DFT results

| Crystal | System | Functional | Remark | Saddle-point energy relative to the neutral site and a free H atom [eV] |
|---|---|---|---|---|
| regular silicon-oxygen bond near the interface of amorphous Al2O3 on amorphous SiO2 | 0.4 Å into the amorphous Al2O3 from interface 1, total charge 0, reaction: among the atoms of Si-O + a free H atom, a step that breaks Al-O, Al-O and Al-O and forms Al-O and O-H | hybrid DFT (HSE06) | one path at one site in one model; a more direct path may be much lower; not checked against measurements | 1.70 |